compound & system & functional & remark & energy gain on capture of a free S atom (positive if bound) without change of the charge state 0 [eV] \\
\hline
V_O + S near the interface of a-Al$_2$O$_3$ on a-InGaZnO$_4$ & depth in a-Al$_2$O$_3$ = 0.6 Å, relative to interface 1 & HISS & one site in one model; not checked against measurements & 5.56 \\